Q: What does r²SCAN+rVV10 give for a surface O atom (bonded to 2 Zr, and to O of the adsorbate; 0.1 Å above the adsorbate-free surface's top heavy atom) beside intact adsorbed O3 on pristine ($\bar{1}$11) facet of m-ZrO$_{2}$ (adsorbed at a surface density of 0.75 × 10¹⁴ per cm²)?
A: The shortest bond length O-Zr is 2.21 Å, the longest bond length O-Zr is 2.22 Å and the bond length O-O (to the adsorbate) is 1.46 Å.